First-principles data

compound  system  theory  remark  mean adsorption energy per O atom (O taken from gaseous H2O minus H2, negative if exothermic) [eV]
layer of atomic O on the Si-terminated C49-TiSi2(021) surface  axes a < c < b, 9.8 O atoms/nm²  r2SCAN+rVV10 on rescaled rev-vdW-DF2 geometries  the same calculation in rev-vdW-DF2 missed its lab check on pure metals; the real surface would probably be partly covered by its own adatoms; the layer reconstructs the surface, and other reconstructions may be lower  -1.38